Calculated properties

Task: estimate the PET-MAD-S 1.6 (machine-learned potential) result for Sc<sub>3</sub>Pd<sub>2</sub>Al<sub>3</sub>Si in P-62m (remark: without LO-TO splitting).
Answer: highest-frequency Γ mode without LO–TO splitting 338 cm⁻¹

Task: estimate the r2SCAN result for a neutral Rh vacancy in TiRh2Al in I4/mmm (32-atom cell) (remark: doubtful: the result may have an error that comes from the set-up or the analysis).
Answer: mean outward relaxation of the nearest neighbours around the defect -0.041 Å

Q: What does vdW-DF-C09 give for the (001) face of BiGaO<sub>3</sub> in P2<sub>1</sub>/c (3.8 Å thick)?
A: The ionisation energy is 5.84 eV.

Q: What does rVV10 give for Hf<sub>2</sub>NbTe<sub>6</sub> in C2/m?
A: The mean density of states in a window of roughly ±0.2 eV centred on E<sub>F</sub> is 0.542 states/eV per atom, the polycrystalline shear modulus in the Voigt-Reuss-Hill approximation is 14.07 GPa, the Young's modulus (Voigt–Reuss–Hill average) is 36.39 GPa and the ν<sub>H</sub> is 0.293.

Q: What does r2SCAN+D3(BJ)-ATM give for As substituting for Ge in Ge2N2O in Cm (1 in 12)?
A: The theoretical maximum gap around the Fermi energy is 1.683 eV and the theoretical HOMO-LUMO energy gap ΔE<sub>HL</sub> is 0.736 eV.

Task: estimate the PBEsol result for a thin (110)-oriented layer of zirconium dioxide (ZrO<sub>2</sub>) (thickness ≈ 7 Å).
Answer: length of lattice vector a 5.071 Å, lattice parameter b 7.289 Å, avg. NN distance r<sub>NN</sub> 2.023 Å and out-of-plane distance between the outermost atoms 5.783 Å

Task: estimate the r2SCAN+SOC result for the (001) surface of LaIr4B4 in P42/n (5.9 Å film).
Answer: mean density of states in a window of roughly ±0.2 eV centred on E<sub>F</sub> 0.420 states/eV per atom

Task: estimate the r2SCAN result for Ga substituting for Sn in wurtzite-stannite copper zinc tin sulfide (substituted fraction x = 1/4).
Answer: length of lattice vector a 7.537 Å, lattice parameter b 6.592 Å, c-axis lattice parameter 6.279 Å, mean dopant-site bond length (CN = 4) 2.299 Å and relative change in volume per atom -1.652 %

Q: What does optB88-vdW give for neutral O in an interstitial position in MnAu<sub>2</sub>Al in P6<sub>3</sub>/mmc (supercell of 32 atoms)?
A: The mean density of states in a window of roughly ±0.4 eV centred on E<sub>F</sub> is 0.359 states/eV per atom, the DOS spin polarization near E<sub>F</sub> is -11.80 % and the maximum site-projected spin moment is 4.050 μB.

Q: What does r2SCAN give for Ag substituting for Rh (next to 8 Ti) in Ti<sub>3</sub>MoRh<sub>2</sub> in P-3m1 (substituted fraction x = 1/12)?
A: The substitution energy is 2.67 eV.

Q: What does MS-B86bl give for FeCu<sub>2</sub>Al<sub>4</sub> in R-3m?
A: The mean density of states in a window of roughly ±0.2 eV centred on E<sub>F</sub> is 0.330 states/eV per atom.

Task: estimate the r2SCAN result for BaSrGeAs<sub>2</sub> in P2<sub>1</sub>.
Answer: calculated density 4.959 g/cm³, avg. NN distance r<sub>NN</sub> 2.717 Å, length of lattice vector a 7.570 Å, lattice parameter b 9.537 Å, c-axis lattice parameter 8.633 Å and β (conventional cell) 105.9 deg